Calculations on the recoil ejection of MgF from the surface of fluorinated MgO(111), with 13.1 bridging F per nm² (kick along the outward normal to the group MgF as a whole with ligands that it shared with its neighbours, which has 3 Mg-O, 2 Mg-F and 2 F-Mg bonds to the surface and whose Mg lies 0.96 Å below the highest atom, 0.91 nm² cell at 0 K, one trajectory after a recoil of 14.01 eV) with r²SCAN molecular dynamics yield a magnetic moment enclosed by the atom-centred spheres of the MgF at a simulation time of 56 fs of 0.00 μ_B, a magnetic moment enclosed by the atom-centred spheres of the MgF at a simulation time of 68.31 fs of 0.00 μ_B, a magnetic moment enclosed by the atom-centred spheres of the MgF at a simulation time of 80.33 fs of 0.00 μ_B, a magnetic moment enclosed by the atom-centred spheres of the MgF at a simulation time of 95.18 fs of 0.00 μ_B and a magnetic moment enclosed by the atom-centred spheres of the MgF at a simulation time of 113.89 fs of 0.00 μ_B.